{"compound": "La2AgZn4Al3", "space_group": "P-4m2", "method": "r2SCAN", "La 5d electron count per atom (filled states)": 2.5, "centroid of the occupied La 5d PDOS (EF = 0) [eV]": -1.94, "La 4f electron count per atom (filled states)": 0.1, "centroid of the occupied La 4f PDOS (EF = 0) [eV]": -1.47, "Ag 4d electron count per atom (filled states)": 9.8, "centroid of the occupied Ag 4d PDOS (EF = 0) [eV]": -4.99}
{"compound": "orthorhombic TlNbV2O8", "space_group": "Pnma", "method": "r2SCAN", "V 3d electron count per atom (filled states)": 2.9, "normalized first moment of the occupied V 3d projected density of states about the VBM [eV]": -3.00, "O 2p electron count per atom (filled states)": 4.8, "normalized first moment of the occupied O 2p projected density of states about the VBM [eV]": -2.10}
{"compound": "Y2PdSn4", "space_group": "Amm2", "method": "r2SCAN", "Sn 5p electron count per atom (filled states)": 2.8, "centroid of the occupied Sn 5p PDOS (EF = 0) [eV]": -2.92}
{"compound": "triclinic BaAg2RuBr8", "space_group": "P-1", "method": "r²SCAN+rVV10", "Br 4p electron count per atom (filled states)": 5.4, "normalized first moment of the occupied Br 4p projected density of states about the VBM [eV]": -2.47}
{"compound": "cubic Ba2FeSbO6", "space_group": "Fm-3m", "method": "r²SCAN+U", "Ba 5p electron count per atom (filled states)": 5.9, "normalized first moment of the occupied Ba 5p projected density of states about the VBM [eV]": -10.12, "Fe 3d electron count per atom (filled states)": 5.7, "normalized first moment of the occupied Fe 3d projected density of states about the VBM [eV]": -5.74, "Sb 5s electron count per atom (filled states)": 0.7, "normalized first moment of the occupied Sb 5s projected density of states about the VBM [eV]": -8.06}
{"compound": "Fe3Rh13", "space_group": "Amm2", "method": "r2SCAN", "Fe 3d electron count per atom (filled states)": 6.4, "centroid of the occupied Fe 3d PDOS (EF = 0) [eV]": -3.65, "Rh 4d electron count per atom (filled states)": 8.2, "centroid of the occupied Rh 4d PDOS (EF = 0) [eV]": -3.01}
{"compound": "monoclinic Y2Ru2Sn2C", "space_group": "C2/m", "method": "r2SCAN", "Y 4d electron count per atom (filled states)": 2.0, "centroid of the occupied Y 4d PDOS (EF = 0) [eV]": -2.51, "Ru 4d electron count per atom (filled states)": 7.3, "centroid of the occupied Ru 4d PDOS (EF = 0) [eV]": -2.75, "Sn 5s electron count per atom (filled states)": 1.3, "centroid of the occupied Sn 5s PDOS (EF = 0) [eV]": -8.06}
{"compound": "orthorhombic LaTmS3", "space_group": "Pnma", "method": "r2SCAN", "La 5d electron count per atom (filled states)": 1.7, "La 4f electron count per atom (filled states)": 0.2, "normalized first moment of the occupied La 4f projected density of states about the VBM [eV]": -1.63, "Tm 5d electron count per atom (filled states)": 1.8, "S 3p electron count per atom (filled states)": 4.7, "normalized first moment of the occupied S 3p projected density of states about the VBM [eV]": -2.08}
{"compound": "orthorhombic InCrZrS3", "space_group": "Cmcm", "method": "r2SCAN", "In 5s electron count per atom (filled states)": 1.7, "centroid of the occupied In 5s PDOS (EF = 0) [eV]": -4.55, "In 5p electron count per atom (filled states)": 1.2, "Cr 3d electron count per atom (filled states)": 4.9, "centroid of the occupied Cr 3d PDOS (EF = 0) [eV]": -2.40, "Zr 4d electron count per atom (filled states)": 2.7}
{"compound": "monoclinic C7H5Cl2NS", "space_group": "P2_1/c", "method": "r²SCAN+rVV10", "C 2p electron count per atom (filled states)": 2.7, "normalized first moment of the occupied C 2p projected density of states about the VBM [eV]": -5.32, "H 1s electron count per atom (filled states)": 0.6, "normalized first moment of the occupied H 1s projected density of states about the VBM [eV]": -6.41, "N 2p electron count per atom (filled states)": 3.6, "normalized first moment of the occupied N 2p projected density of states about the VBM [eV]": -6.70}
{"compound": "tetragonal Cs2TcI2Br4", "space_group": "I4/mmm", "method": "r²SCAN+rVV10", "Cs 5p electron count per atom (filled states)": 6.0, "normalized first moment of the occupied Cs 5p projected density of states about the VBM [eV]": -7.08, "Tc 4d electron count per atom (filled states)": 5.4, "normalized first moment of the occupied Tc 4d projected density of states about the VBM [eV]": -2.86, "I 5p electron count per atom (filled states)": 5.4, "normalized first moment of the occupied I 5p projected density of states about the VBM [eV]": -1.28}
{"compound": "tetragonal CeAcPa2O8", "space_group": "I-4m2", "method": "r2SCAN", "Ac 5f electron count per atom (filled states)": 0.5, "normalized first moment of the occupied Ac 5f projected density of states about the VBM [eV]": -4.59, "Pa 6d electron count per atom (filled states)": 1.5, "normalized first moment of the occupied Pa 6d projected density of states about the VBM [eV]": -6.09, "Pa 5f electron count per atom (filled states)": 1.5, "normalized first moment of the occupied Pa 5f projected density of states about the VBM [eV]": -4.54}
{"compound": "tetragonal NaBa4Bi3O", "space_group": "I4/mcm", "method": "r²SCAN+rVV10", "Ba 5p electron count per atom (filled states)": 5.9, "normalized first moment of the occupied Ba 5p projected density of states about the VBM [eV]": -13.50, "Bi 6s electron count per atom (filled states)": 1.8, "normalized first moment of the occupied Bi 6s projected density of states about the VBM [eV]": -9.97, "Bi 6p electron count per atom (filled states)": 4.5, "normalized first moment of the occupied Bi 6p projected density of states about the VBM [eV]": -1.39}
{"compound": "orthorhombic Sb2Te2S", "space_group": "Pnma", "method": "r²SCAN+rVV10", "Sb 5s electron count per atom (filled states)": 1.9, "normalized first moment of the occupied Sb 5s projected density of states about the VBM [eV]": -8.84, "Sb 5p electron count per atom (filled states)": 2.7, "Te 5s electron count per atom (filled states)": 1.9, "normalized first moment of the occupied Te 5s projected density of states about the VBM [eV]": -10.93, "Te 5p electron count per atom (filled states)": 4.3}
{"compound": "Mn(CO3)(SO4)", "space_group": "P21/m", "method": "r²SCAN+U+rVV10", "Mn 3d electron count per atom (filled states)": 4.8, "normalized first moment of the occupied Mn 3d projected density of states about the VBM [eV]": -4.34, "C 2p electron count per atom (filled states)": 1.4, "normalized first moment of the occupied C 2p projected density of states about the VBM [eV]": -5.21, "S 3p electron count per atom (filled states)": 1.2, "normalized first moment of the occupied S 3p projected density of states about the VBM [eV]": -7.42}
{"compound": "trigonal ZnAlB", "space_group": "P3m1", "method": "r2SCAN", "Zn 3d electron count per atom (filled states)": 10, "centroid of the occupied Zn 3d PDOS (EF = 0) [eV]": -7.83, "Al 3p electron count per atom (filled states)": 2.2, "centroid of the occupied Al 3p PDOS (EF = 0) [eV]": -4.96, "B 2p electron count per atom (filled states)": 2.7, "centroid of the occupied B 2p PDOS (EF = 0) [eV]": -5.12}
{"compound": "monoclinic Ca4PdN", "space_group": "C2/c", "method": "r2SCAN", "Pd 4d electron count per atom (filled states)": 9.7, "centroid of the occupied Pd 4d PDOS (EF = 0) [eV]": -2.89, "N 2p electron count per atom (filled states)": 4.9, "centroid of the occupied N 2p PDOS (EF = 0) [eV]": -2.44}
{"compound": "rhombohedral Sr4InGa2", "space_group": "R-3m", "method": "r2SCAN", "In 5s electron count per atom (filled states)": 1.7, "centroid of the occupied In 5s PDOS (EF = 0) [eV]": -5.13, "In 5p electron count per atom (filled states)": 2.5, "centroid of the occupied In 5p PDOS (EF = 0) [eV]": -1.41, "Ga 4s electron count per atom (filled states)": 1.7, "centroid of the occupied Ga 4s PDOS (EF = 0) [eV]": -5.65}
{"compound": "monoclinic Cs3PaSn2S6", "space_group": "C2/m", "method": "r²SCAN+rVV10", "Cs 5p electron count per atom (filled states)": 6.0, "normalized first moment of the occupied Cs 5p projected density of states about the VBM [eV]": -8.93, "Pa 6d electron count per atom (filled states)": 2.8, "Pa 5f electron count per atom (filled states)": 1.6, "normalized first moment of the occupied Pa 5f projected density of states about the VBM [eV]": -1.64, "Sn 5s electron count per atom (filled states)": 1.9}
{"compound": "Sc3Cu8", "space_group": "C2/m", "method": "r2SCAN", "Sc 3d electron count per atom (filled states)": 2.1, "centroid of the occupied Sc 3d PDOS (EF = 0) [eV]": -2.43, "Cu 3d electron count per atom (filled states)": 9.7, "centroid of the occupied Cu 3d PDOS (EF = 0) [eV]": -3.34}
{"compound": "monoclinic Hf2GaAl6", "space_group": "C2/m", "method": "r2SCAN", "Al 3p electron count per atom (filled states)": 2.1, "centroid of the occupied Al 3p PDOS (EF = 0) [eV]": -3.80}
{"compound": "tetragonal ScMg2In5", "space_group": "I4/mmm", "method": "r2SCAN", "Sc 3d electron count per atom (filled states)": 2.0, "centroid of the occupied Sc 3d PDOS (EF = 0) [eV]": -1.70, "In 5s electron count per atom (filled states)": 1.3, "centroid of the occupied In 5s PDOS (EF = 0) [eV]": -5.43, "In 5p electron count per atom (filled states)": 2.3, "centroid of the occupied In 5p PDOS (EF = 0) [eV]": -3.26}
{"compound": "orthorhombic Ti3Nb2Sn", "space_group": "Cmmm", "method": "r2SCAN", "Sn 5p electron count per atom (filled states)": 3.1, "centroid of the occupied Sn 5p PDOS (EF = 0) [eV]": -2.95}
{"compound": "NiCuGa6", "space_group": "Cmmm", "method": "r2SCAN", "Ga 4p electron count per atom (filled states)": 2.1, "centroid of the occupied Ga 4p PDOS (EF = 0) [eV]": -3.92}